r2SCAN+U gives MgNiPtO4 [Imma] a C44 of 72.9 GPa, a C55 of 64.3 GPa and a C66 of 37.6 GPa.
r2SCAN+rVV10 shifted to the HSE06 gap predicts that ordered AlSb0.5P0.5 [P-4m2, No. 115] has a no(589 nm) of 3.27 and a refractive index nc at 589 nm of 3.31.
r2SCAN+rVV10 gives Tl4HgCl4 [I4/m] an effective hole mass parallel to the ab plane of 0.52 m₀ and a mh* along c of 0.47 m₀.
r2SCAN predicts that La3Rh4Ga4 [I-43m, No. 217] has a g(EF) of 0.65 per eV per atom.
r2SCAN predicts that CaYAg10 [Pmmm, No. 47] has a Ca 3d partial density of states at the Fermi level per eV per Ca atom of 0.54, an Y 4d partial density of states at the Fermi level per eV per Y atom of 1.52 and an Ag 4d partial density of states at the Fermi level per eV per Ag atom of 0.061.
HSE06 gives NaBa3NbS6 [R-3c, No. 167] a computed E_gap of 1.82 eV.
r2SCAN with spin–orbit coupling gives Na2BeGeCl6 [R3, No. 146] a r2SCAN Eg w/ SOC of 4.59 eV.
r2SCAN predicts that TmZnAl [P63/mmc] has a shear modulus of 60.9 GPa, a Young's modulus E of 146 GPa, a Poisson coefficient of 0.20, a volumetric mass density of 7.34 g/cm^3, a B of 77.3 GPa and a universal anisotropy index (5G_V/GR + KV/KR − 6) of 0.55.